First-principles data

With r2SCAN, we obtain for a nearest-neighbor Ti_Ga–Ca_Ga pair in β-Ga₂O₃ (C2/m, monoclinic) (Ga site (6 × O, 1.94–2.07 Å), q = 0) (remark: such values missed their lab check) an O 1s binding energy shift relative to defect-free bulk in the initial-state approximation (single atom 1.3 Å from the defect centre) of 0.32 eV, an O 1s binding energy shift relative to defect-free bulk in the initial-state approximation (single atom 1.5 Å from the defect centre) of -0.15 eV, an O 1s binding energy shift relative to defect-free bulk in the initial-state approximation (single atom 2.5 Å from the defect centre) of 0.43 eV, an initial-state O 1s ΔBE referenced to the defect-free host (1 atom, distance to defect center 2.6 Å, algebraic minimum over 2 nonequivalent sites at that distance) of -0.85 eV, an initial-state O 1s core-level shift (CLS, binding-energy scale) from pristine bulk for one atom in the shell 2.6 Å from the defect center, higher in value of the shell's 2 site classes of 0.08 eV and an O 1s binding energy shift relative to defect-free bulk in the initial-state approximation (single atom 2.7 Å from the defect centre) of -0.52 eV. With r2SCAN, we obtain for a nearest-neighbor Si_Y–N_O pair in cubic O₃Y₂ (Ia3̄, cubic) (Y site (6 × O, 2.25–2.33 Å), q = +2) (remark: such values missed their lab check) an O 1s binding energy shift relative to defect-free bulk in the initial-state approximation (single atom 2.0 Å from the defect centre) of 2.39 eV, an O 1s binding energy shift relative to defect-free bulk in the initial-state approximation (single atom 2.4 Å from the defect centre) of 1.43 eV, an O 1s binding energy shift relative to defect-free bulk in the initial-state approximation (single atom 2.6 Å from the defect centre) of 1.23 eV, an O 1s binding energy shift relative to defect-free bulk in the initial-state approximation (single atom 2.7 Å from the defect centre) of 1.25 eV, an O 1s binding energy shift relative to defect-free bulk in the initial-state approximation (single atom 2.9 Å from the defect centre) of -0.07 eV and an O 1s binding energy shift relative to defect-free bulk in the initial-state approximation (single atom 3.4 Å from the defect centre) of 0.47 eV. Calculations on a nearest-neighbor Ga_Zr–C_O pair in monoclinic O₂Zr (P2₁/c, monoclinic) (O site (4 × Zr, 2.15–2.27 Å), q = -3) with r2SCAN (remark: such values missed their lab check) yield an O 1s binding energy shift relative to defect-free bulk in the initial-state approximation (single atom 2.3 Å from the defect centre) of -0.52 eV, an O 1s binding energy shift relative to defect-free bulk in the initial-state approximation (single atom 2.5 Å from the defect centre) of -0.89 eV, an initial-state O 1s ΔBE referenced to the defect-free host (1 atom, distance to defect center 2.6 Å, algebraic minimum over 2 nonequivalent sites at that distance) of -1.16 eV, an initial-state O 1s core-level shift (CLS, binding-energy scale) from pristine bulk for one atom in the shell 2.6 Å from the defect center, higher in value of the shell's 2 site classes of -0.52 eV, an initial-state O 1s ΔBE referenced to the defect-free host (1 atom, distance to defect center 3.0 Å, algebraic minimum over 2 nonequivalent sites at that distance) of -0.99 eV and an initial-state O 1s core-level shift (CLS, binding-energy scale) from pristine bulk for one atom in the shell 3.0 Å from the defect center, higher in value of the shell's 2 site classes of -0.49 eV. With r2SCAN, we obtain for Sn on Hf's site next to a vacancy of O in monoclinic HfO2 (P21/c) (charge -2, on the O site with 3 Hf at 2.04 to 2.14 Å) (remark: such values missed their lab check) an initial-state O 1s ΔBE referenced to the defect-free host (1 atom, distance to defect center 3.2 Å, algebraic minimum over 2 nonequivalent sites at that distance) of -0.30 eV, an initial-state O 1s core-level shift (CLS, binding-energy scale) from pristine bulk for one atom in the shell 3.2 Å from the defect center, higher in value of the shell's 2 site classes of -0.11 eV, an O 1s core-electron binding energy shift ΔCEBE referenced to defect-free bulk (initial-state model, mean of 2 atoms at a distance of 3.6 Å from the defect centre) of -0.99 eV, an O 1s binding energy shift relative to defect-free bulk in the initial-state approximation (single atom 3.8 Å from the defect centre) of -0.24 eV and an O 1s binding energy shift relative to defect-free bulk in the initial-state approximation (single atom 5.0 Å from the defect centre) of -0.65 eV. With r2SCAN, we obtain for a nearest-neighbor Y_Hf–Al_Zr pair in ordered Hf₀.₅Zr₀.₅O₂ (Pc, monoclinic) (polar orthorhombic, layer-by-layer Hf/Zr ordering on (001), defect charge -2) (remark: such values missed their lab check) an O 1s binding energy shift relative to defect-free bulk in the initial-state approximation (single atom 1.0 Å from the defect centre) of -0.84 eV, an O 1s binding energy shift relative to defect-free bulk in the initial-state approximation (single atom 1.8 Å from the defect centre) of -0.40 eV, an O 1s binding energy shift relative to defect-free bulk in the initial-state approximation (single atom 2.4 Å from the defect centre) of -0.55 eV, an O 1s binding energy shift relative to defect-free bulk in the initial-state approximation (single atom 2.7 Å from the defect centre) of -0.47 eV, an O 1s binding energy shift relative to defect-free bulk in the initial-state approximation (single atom 2.8 Å from the defect centre) of -0.62 eV and an initial-state O 1s ΔBE referenced to the defect-free host (1 atom, distance to defect center 3.0 Å, algebraic minimum over 2 nonequivalent sites at that distance) of -0.50 eV. Calculations on a nearest-neighbor Zr_Al–Ge_Al pair in alpha-Al₂O₃ (R3̄c, rhombohedral) (net charge 0 e) with r2SCAN (remark: such values missed their lab check) yield an O 1s core-electron binding energy shift ΔCEBE referenced to defect-free bulk (initial-state model, mean of 3 atoms at a distance of 1.9 Å from the defect centre) of -0.61 eV, an O 1s core-electron binding energy shift ΔCEBE referenced to defect-free bulk (initial-state model, mean of 3 atoms at a distance of 2.6 Å from the defect centre) of 0.68 eV and an O 1s core-electron binding energy shift ΔCEBE referenced to defect-free bulk (initial-state model, mean of 3 atoms at a distance of 3.0 Å from the defect centre) of -0.16 eV.